Computed values

When monoclinic germanium disulphide (P2_1/c) is calculated with rVV10 (remark: without LO-TO splitting), the ω_max(Γ) is 398 cm^-1.

When hexagonal LaTeF (P6_3/mmc) is calculated with AM05 (remark: without LO-TO splitting), the ω_max(Γ) is 249 cm^-1.

We ran SevenNet-l3i5 (machine-learned potential) on MgHfIrGa (F-43m) (remark: without LO-TO splitting) and found that its ω_max(Γ) is 252 cm^-1.

We ran SevenNet-0 (machine-learned potential) on cubic Mg3Er (Fm-3m) (remark: without LO-TO splitting) and found that its ω_max(Γ) is 189 cm^-1.

When hexagonal BaCaO2 (P6_3/mmc) is calculated with PBEsol (remark: without LO-TO splitting), the ω_max(Γ) is 488 cm^-1.

We ran PBEsol on Cs2NaZnF6 (Fm-3m) (at 4 GPa) (remark: without LO-TO splitting) and found that its ω_max(Γ) is 427 cm^-1.

When orthorhombic YGaTe3 (Cmc2_1) is calculated with HSE06+D3(BJ) (remark: without LO-TO splitting), the ω_max(Γ) is 235 cm^-1.

When Cu3Ga (Fm-3m) is calculated with HSE06 (remark: without LO-TO splitting), the ω_max(Γ) is 205 cm^-1.

We ran EAM (force field) on tetragonal Co4Pd5 (I4/mmm) (remark: without LO-TO splitting) and found that its ω_max(Γ) is 224 cm^-1.

When rhombohedral CuGePS (R3m) (shear strain of +3.38% between the [1-100] and [11-20] directions) is calculated with PET-OMAD-S (machine-learned potential) (remark: without LO-TO splitting), the ω_max(Γ) is 398 cm^-1.

When ScHfRuCo (F-43m) is calculated with HSE06 (remark: without LO-TO splitting), the ω_max(Γ) is 263 cm^-1.

We ran PBEsol on tetragonal BiCuSeO (P4/nmm) (+1.5% (001) biaxial strain) (remark: without LO-TO splitting) and found that its ω_max(Γ) is 397 cm^-1.